dissociative attachment process e + PH(OH) → H + P(OH)⁻ in the gas phase / CCSD(T)//ωB97X-D3(BJ) (remark: not checked against measurements) / thermochemical threshold energy at 0 K: 2.51 eV
loss of F⁻ from AlF₃ on gas-phase electron attachment to leave neutral AlF₂ / ωB97M-V//ωB97X-D3(BJ) (remark: not checked against measurements) / thermochemical threshold energy at 0 K: 3.31 eV
reaction AlCl₃(thf)(g) + e⁻ → AlCl₃⁻(g) + THF(g), thf: tetrahydrofuran / ωB97M-V//ωB97X-D3(BJ) (remark: not checked against measurements) / thermochemical threshold energy at 0 K: 0.37 eV
gas-phase dissociative ionization e⁻ + AlHPh → AlH⁺ + Ph + 2 e⁻ / ωB97M-V//ωB97X-D3(BJ) (remark: not checked against measurements) / thermochemical threshold energy at 0 K: 10.47 eV
gas-phase electron-impact dissociative ionization e + C₂F₅COF → CF₃CF₂CO⁺ + F + 2e, parent molecule: pentafluoropropionyl fluoride / ωB97M-V//ωB97X-D3(BJ) / thermochemical threshold energy at 0 K: 13.57 eV
gas-phase dissociative electron attachment e⁻ + GaMe(OH2) → Ga(OH2) + CH3⁻ / CCSD(T)//ωB97X-D3(BJ) (remark: not checked against measurements) / thermochemical threshold energy at 0 K: 2.63 eV
dissociative electron attachment to gas-phase CF₂ClCF₂Cl yielding CF₂Cl⁻ + CF₂Cl, parent molecule: 1,2-dichlorotetrafluoroethane / B2GP-PLYP-D3(BJ)//ωB97X-D3(BJ) (remark: not checked against measurements) / thermochemical threshold energy at 0 K: 1.71 eV
Zn atom loss on electron ionization of gas-phase Zn(OAc) (giving rearranged OAc⁺ + 2e⁻) / B2GP-PLYP-D3(BJ)//ωB97X-D3(BJ) (remark: not checked against measurements) / thermochemical threshold energy at 0 K: 9.68 eV
loss of I⁻ from SiFClI₂ on gas-phase electron attachment to leave neutral SiFClI / PBE0-D3(BJ)//ωB97X-D3(BJ) (remark: not checked against measurements) / thermochemical threshold energy at 0 K: 0.09 eV
gas-phase dissociative ionization e⁻ + ZnEt(SH) → Zn(SH) + C2H5⁺ + 2 e⁻ / B2GP-PLYP-D3(BJ)//ωB97X-D3(BJ) (remark: not checked against measurements) / thermochemical threshold energy at 0 K: 10.90 eV
dissociative (e,2e) reaction of gas-phase TeF leading to F⁺ and atomic Te / B2GP-PLYP-D3(BJ)//ωB97X-D3(BJ) (remark: not checked against measurements) / thermochemical threshold energy at 0 K: 20.80 eV
gas-phase ion-pair formation e⁻ + Ge(SMe)4 → Ge(SMe)3⁺ + SMe⁻ + e⁻ / r2SCAN-D4//ωB97X-D3(BJ) (remark: not checked against measurements) / thermochemical threshold energy at 0 K: 7.49 eV
the gas-phase ion-pair formation e⁻ + InMe(iPr) → InMe⁻ + iPr⁺ + e⁻ / PBE0-D3(BJ)//ωB97X-D3(BJ) (remark: not checked against measurements) / thermochemical threshold energy at 0 K: 7.85 eV
the gas-phase dissociative ionization e⁻ + Zr(SiH3)4 → Zr(SiH3)3⁺ (rearranged) + SiH3 + 2 e⁻ / r2SCAN-D4//ωB97X-D3(BJ) (remark: not checked against measurements) / thermochemical threshold energy at 0 K: 8.00 eV
CF₃CO⁺ + CF₃⁻ channel in the electron-impact ion-pair dissociation of gas-phase (CF₃)₂CO, parent molecule: hexafluoroacetone / r2SCAN-D4//ωB97X-D3(BJ) (remark: not checked against measurements) / thermochemical threshold energy at 0 K: 10.45 eV
gas-phase dissociative ionization e⁻ + GeMe2Br2 → GeMe2Br + Br⁺ + 2 e⁻ / ωB97M-V//ωB97X-D3(BJ) (remark: not checked against measurements) / thermochemical threshold energy at 0 K: 15.27 eV
SiClI₂ + H⁺ + 2e⁻ channel in the electron ionization of gas-phase SiHClI₂ / PBE0-D3(BJ)//ωB97X-D3(BJ) (remark: not checked against measurements) / thermochemical threshold energy at 0 K: 17.06 eV
gas-phase dissociative electron attachment e⁻ + GeHMe3 → GeHMe2⁻ + CH3 / B2GP-PLYP-D3(BJ)//ωB97X-D3(BJ) (remark: not checked against measurements) / thermochemical threshold energy at 0 K: 2.16 eV
gas-phase electron-impact dissociative ionization e + SiOF → SiF⁺ + O + 2e / CCSD(T)//ωB97X-D3(BJ) (remark: not checked against measurements) / thermochemical threshold energy at 0 K: 12.98 eV
gas-phase dissociative ionization e⁻ + MoCl4(NEt2) → MoCl4 + NEt2⁺ (rearranged) + 2 e⁻ / PBE0-D3(BJ)//ωB97X-D3(BJ) (remark: not checked against measurements) / thermochemical threshold energy at 0 K: 6.97 eV
the gas-phase dissociative electron attachment e⁻ + PH2(CF3) → PH2⁻ + CF3 / B2GP-PLYP-D3(BJ)//ωB97X-D3(BJ) (remark: not checked against measurements) / thermochemical threshold energy at 0 K: 1.86 eV
gas-phase dissociative ionization e⁻ + HNMe2 → NMe2 + H⁺ + 2 e⁻, parent molecule: dimethylamine / CCSD(T)//ωB97X-D3(BJ) / thermochemical threshold energy at 0 K: 17.56 eV
the gas-phase ion-pair formation e⁻ + ZnCpMe → ZnCp⁺ + CH3⁻ + e⁻ / ωB97M-V//ωB97X-D3(BJ) (remark: not checked against measurements) / thermochemical threshold energy at 0 K: 10.50 eV
gas-phase electron-impact dissociative ionization e + RhF₅ → RhF₄⁺ + F + 2e / B2GP-PLYP-D3(BJ)//ωB97X-D3(BJ) (remark: not checked against measurements; a ground state's spin is unsure) / thermochemical threshold energy at 0 K: 13.76 eV